Calculations on Pb2O3 (space group R-3) (for T = 300 K) with r2SCAN+rVV10 yield a median free path (heat carriers) of 37 nm, a median speed (heat carriers) of 1.7 km/s and a median lifetime (heat carriers) of 19 ps.
With r²SCAN, we obtain for La2SF4 (space group R-3m) (for T = 300 K) a median free path (heat carriers) of 11 nm, a median speed (heat carriers) of 2.5 km/s and a median lifetime (heat carriers) of 4.0 ps.
Calculations on Zn2TeSe (space group Cm) (for T = 600 K) with r2SCAN+rVV10 yield a median free path (heat carriers) of 54 nm, a median speed (heat carriers) of 2.1 km/s and a median lifetime (heat carriers) of 23 ps.
With r²SCAN, we obtain for TbVO4 (space group I41/amd) (for T = 300 K) a median free path (heat carriers) of 40 nm, a median speed (heat carriers) of 3.1 km/s and a median lifetime (heat carriers) of 12 ps.
With r²SCAN, we obtain for Nb5Si3 (space group I4/mcm) (at 600 K) a median free path (heat carriers) of 29 nm, a median speed (heat carriers) of 3.7 km/s and a median lifetime (heat carriers) of 8.2 ps.
Calculations on Al2GeO5 (space group Cmcm) (for T = 300 K) with r²SCAN yield a median free path (heat carriers) of 64 nm, a median speed (heat carriers) of 4.6 km/s and a median lifetime (heat carriers) of 11 ps.
Calculations on CaPdF4 (space group I4/mcm) (at 300 K) with r²SCAN yield a median free path (heat carriers) of 26 nm, a median speed (heat carriers) of 2.6 km/s and a median lifetime (heat carriers) of 8.6 ps.
With r²SCAN, we obtain for Ca3Al3SbSi2O14 (space group P321) (for T = 600 K) a median free path (heat carriers) of 0.69 nm, a median speed (heat carriers) of 2.0 km/s and a median lifetime (heat carriers) of 0.36 ps.